{"compound": "Ce4Mn4SiGe3", "space_group": "I4mm", "system": "at 20 GPa", "method": "PBEsol", "frequency of the lowest Γ-point optical mode (negative values denote imaginary frequencies) [cm⁻¹]": 50.20}
{"compound": "chromium manganese silicide CrMn2Si", "space_group": "Fm-3m", "method": "PBEsol", "frequency of the lowest Γ-point optical mode (negative values denote imaginary frequencies) [cm⁻¹]": 177.7}
{"compound": "TiNbTa4 intermetallic", "space_group": "F-43m", "system": "constrained to the TiNbCr4 lattice", "method": "MACE-MPA-0 (machine-learned potential)", "frequency of the lowest Γ-point optical mode (negative values denote imaginary frequencies) [cm⁻¹]": -84.05}
{"compound": "TeO3", "space_group": "R-3c", "method": "PBEsol", "frequency of the lowest Γ-point optical mode (negative values denote imaginary frequencies) [cm⁻¹]": 197.6, "directionally averaged lattice thermal conductivity κ_L at 300 K [W m⁻¹ K⁻¹]": 48.87, "κ_ph(300 K) perpendicular to the c axis [W m⁻¹ K⁻¹]": 41.72, "c-axis lattice thermal conductivity at 300 K [W m⁻¹ K⁻¹]": 63.18, "Tr(κ_L)/3 at 300 K with zero isotopic mass variance [W m⁻¹ K⁻¹]": 50.54}